Simulation summary

Calculations on Fe3Al2 (Fdd2) with OFR2 yield a magnetic moment of 1.28 μB/atom.
Calculations on monoclinic Ni$_{3}$AgIn$_{2}$Bi (Cm, No. 8) with r²SCAN yield a density of states within about 0.2 eV of the Fermi level of 0.576 states/eV per atom.